Computed values

According to DFT-r2SCAN, PdB<sub>5</sub>P<sub>7</sub>O<sub>26</sub> [P2, #3] has an E<sub>form</sub> of -2.29 eV atom⁻¹.

At the r²SCAN+rVV10 level, Cs<sub>2</sub>TlInSb<sub>2</sub> [P-1, #2] shows a net spin moment of 0.00 μ_B/atom.

According to r²SCAN+rVV10, KBiCl<sub>4</sub> [P-1, #2] has a mean atomic volume of 28.1 A^3/atom.

At the DFT-r2SCAN level, Sc<sub>3</sub>ZrC<sub>2</sub>N<sub>2</sub> [P4/mmm, #123] shows a net spin moment of 0.00 μ_B/atom.

At the phonons alone in r²SCAN, at 300 K level, Cu<sub>6</sub>AlSi [Pmm2, #25] (spin-orbit: if heavy) shows a phonon-limited electrical resistivity at 300 K (r2SCAN, including any spin-orbit correction) of 6.26 μΩ·cm and an electron mean free path λ at 300 K (r2SCAN, with any SOC correction) of 15.3 nm.

At the DFT-r2SCAN level, CdIn [I4<sub>1</sub>/a, #88] shows a mass density of 7.38 g/cm³, an energy of cohesion of 1.69 eV atom⁻¹ and an electronic DOS g(E<sub>F</sub>) of 0.40 per eV per atom.

According to DFT-r2SCAN, SrAu<sub>4</sub>Zn [P-6m2, #187] has a mass density of 12.48 g/cm³, a formation energy ΔE<sub>cp</sub> relative to the most competing phases of 60 meV/atom, an energy of cohesion of 3.29 eV atom⁻¹ and an electronic DOS g(E<sub>F</sub>) of 0.36 per eV per atom.

At the strained cells' levels (r²SCAN, without spin-orbit coupling) level, SnGe<sub>2</sub>Te<sub>3</sub> [Cm, #8] shows an electron deformation potential of 3.5 eV.